| Crystal | System | Method | Remark | Segregation energy referenced to the identical defect in bulk NiAl (negative values favor segregation) [eV] |
|---|---|---|---|---|
| diffusion of the pair of substitutional Ti and a vacancy on Ni sites along the Σ9 (221)[1-10] symmetric tilt grain boundary in CsCl-type NiAl | - | RPBE | not checked against measurements | -1.12 |
| diffusion of the interstitial O along the coincidence interface of NiAl(110) with N-terminated wurtzite AlN(000-1) | matched at 8:11 surface cells, rotated by 12.4°, AlN strained by 3.7% and -2.7% | DFT (r2SCAN) | this method missed its lab check; an idealized interface; some host atoms leave their sites in the lowest form | -3.01 |